DFT results

At the rigid-ion Morse (force field) level, Mg3ZnO4 (Cmmm, orthorhombic) shows a bulk elastic modulus of 173 GPa. At the MACE-MPA-0 (machine-learned potential) level, Zn2InAlO5 (P6_3/mmc, hexagonal) shows a bulk elastic modulus of 154 GPa. According to r2SCAN, Pt (platinum) has a bulk elastic modulus of 273 GPa. When Pt (Fm-3m) is measured, the bulk modulus is 277 GPa (fcc). At the PET-OMat-S (machine-learned potential) level, Mg2TeSe (P-6m2, hexagonal) shows a bulk elastic modulus of 52 GPa.